Computed values

| crystal | space group | system | theory | result |
|---|---|---|---|---|
| Cs2LiTlF6 | R-3m | - | DFT-r2SCAN | net magnetic moment μ 0.00 μB/atom |
| LiSbP2Se6 | No. 148 | - | DFT-r2SCAN | mean atomic volume 26.3 A^3/atom |
| HoMgIn | P-62m | - | a learned potential, at 300 K with vibrations, on a structure that the potential relaxed and DFT didn't | vibrationally corrected equilibrium volume at 300 K (machine learning interatomic potential) 24.90 A^3/atom |
| Ag2HgF4 | No. 96 | - | r2SCAN+rVV10 | calculated VBM–CBM gap 0.32 eV |
| Sc(IO3)(SeO3) | No. 143 | window: 700 1400 | DFT-r2SCAN | wavenumber of the most intense Raman band in the 700–1400 cm⁻¹ region 783 1/cm; scattering efficiency S of the strongest band at Raman shifts from 700 to 1400 cm⁻¹ 253.8 10⁻⁹ per cm and steradian; total Raman dS/dΩ (non-LO modes, 700–1400 cm⁻¹) 699.5 10⁻⁹ per cm and steradian; integrated intensity of the strongest Raman peak between 700 and 1400 cm⁻¹ relative to the total above 50 cm⁻¹ (LO modes excluded) 15 %; highest Γ-point phonon frequency without LO–TO splitting 883 1/cm |
| Ba2HfPoO6 | R-3 | - | DFT-r2SCAN | conduction-band effective mass 0.59 m_e |
| K5Ti3O6F5 | P21/m | - | a symmetry test for piezoelectricity | maximum piezoelectric energy-harvesting FOM (e31,f)²/(ε_0ε_r) 0.0 GPa; hydrostatic piezoelectric strain constant 0.0 pC/N; maximum shear piezoelectric coefficient 0.0 pC/N; max. thickness-shear k² 0.0 % |
| CaTl3 | No. 221 | - | DFT-PBEsol | isochoric thermal pressure coefficient γV at 300 K calculated with PBEsol 3.35 MPa/K; isentropic temperature-pressure coefficient (PBEsol, 300 K) 16.8 K/GPa |